Computed values

crystal, space group, theory, remark, result, observed
Sr(IO3)2·H2O, C2/c, r²SCAN, -, energy separation between the two highest valence bands 0.14 eV, -
NdAu2Si2, I4/mmm, r²SCAN, "metallic, and in good metals electrons carry most of the heat", Pugh's ratio B/G 2.20; longitudinal wave speed c_L 4.36 km/s; shear wave velocity 2.32 km/s; average sound velocity 2.59 km/s; θ_Debye 289 K; glass limit of κ_lat 0.70 W/(m·K), -
lanthanum magnesium gold silicide (La3Mg2Au2Si4), Immm, r²SCAN, -, bulk elastic modulus 83 GPa, -
Ba2 Cu1 O8 P2, C2/m, r²SCAN, -, energy above the convex hull 0.0 meV atom⁻¹; cohesive energy (E_coh) 5.56 eV/atom; crystallographic density D_x 4.21 g/cm³, -
rubidium copper gold bromide (RbCuAuBr6), P1, r2SCAN+U+rVV10, -, mean Bader basin volume V_Bader of Rb 29.5 Å3; mean Bader basin volume V_Bader of Cu 15.1 Å3; mean Bader basin volume V_Bader of Au 22.4 Å3; mean Bader basin volume V_Bader of Br 35.4 Å3, -
As1 C2 Ga1 Hf4, P-6m2, r²SCAN, -, 5d orbital population per Hf atom (occupied states) 2.9; 4s orbital population per Ga atom (occupied states) 1.2; Ga 4s-band center vs. E_F (occupied states) -5.94 eV; 4p orbital population per Ga atom (occupied states) 2.2; Ga 4p-band center vs. E_F (occupied states) -2.10 eV; 2p orbital population per C atom (occupied states) 3.3, -
C13H6Br2ClN2O3Re, P-1, r2SCAN+rVV10, -, 3p orbital population per Cl atom (occupied states) 5.6; VBM-referenced center of mass of the occupied Cl 3p partial DOS -1.72 eV, -
Na3Th2PaTe6, C2/m, r2SCAN+rVV10, -, Pa-site μ_spin magnitude (incl. SOC) 1.38 μB, -
CaC2O4·H2O, P21/c, r2SCAN+rVV10 shifted to the HSE06 gap, -, "real part of the refractive index for E ∥ b at 589 nm 1.53; n (λ = 589 nm, E nearly ⊥ bc) 1.61; n(589 nm) at 9° from c 1.70", "refractive index 1.553 (whewellite, at 589 nm, middle principal value)"
Ti2VRh5, Pbam, r²SCAN, -, mean Bader basin volume V_Bader of Ti 9.0 Å3; mean Bader basin volume V_Bader of V 9.1 Å3; mean Bader basin volume V_Bader of Rh 17.1 Å3, -
Ba2Au12Ga7 intermetallic, P-3, r²SCAN, -, 4p orbital population per Ga atom (occupied states) 2.4; Ga 4p-band center vs. E_F (occupied states) -3.63 eV, -
Fe5SiB2, I4/mcm, r²SCAN, -, "volume dependence of the magnetic moment, ∂ln m/∂ln V 0.88; bulk modulus −V(∂P/∂V) 205 GPa", -
Eu1 N1 Ni2 Si2, I4/mmm, r²SCAN, -, interband part of Im ε(ω) at a photon energy of 0.5 eV 40; interband part of Im ε(ω) at a photon energy of 0.75 eV 31; interband part of Im ε(ω) at a photon energy of 1 eV 28; interband part of Im ε(ω) at a photon energy of 1.25 eV 23; interband part of Im ε(ω) at a photon energy of 1.5 eV 16; interband part of Im ε(ω) at a photon energy of 2 eV 6.7, -
sodium zinc manganese oxide (Na2ZnMnO4), P2/m, r2SCAN+U, -, principal EFG component V_zz at the Zn site 6.77 ×10²¹ V/m²; η of the EFG at Zn 0.08; size of the Zn NMR quadrupolar coupling C_Q 20.0 MHz; highest NQR transition frequency for Zn 5.98 MHz; principal EFG component V_zz at the Mn site -5.52 ×10²¹ V/m²; η of the EFG at Mn 0.40, -
Mn3AlC2, P63/mmc, r²SCAN, -, "L* value 77; color coordinate a* 0.00; CIE b* 1; CIE 1976 a,b chroma 1", -
palladium tin telluride (Pd6SnTe2), I4mm, r²SCAN, -, volume-normalised absorption cross-section of a small spherical particle in water over 400–700 nm 23 μm²/μm³; volume-normalised absorption cross-section of a small spherical particle in water over 700–1350 nm 4.2 μm²/μm³, -